{"compound": "gaseous Rh(chd)", "system": "name: (1,3-cyclohexadiene)rhodium", "method": "ωB97M-V//ωB97X-D3(BJ)", "ΔE for cation relaxation from the neutral equilibrium structure [eV]": -0.18, "energy change on structural relaxation of the anion after vertical electron attachment [eV]": -0.02}